Computed values

Within DFT-HSE06, C(i) in monoclinic hafnium oxide (total magnetic moment 0 μB for q = +2 and 1 μB for q = +1) (remark: the host also self-traps holes; such values missed their lab check) is found to have an emission FWHM at 0 K for hole capture in charge state +1 of 0.67 eV.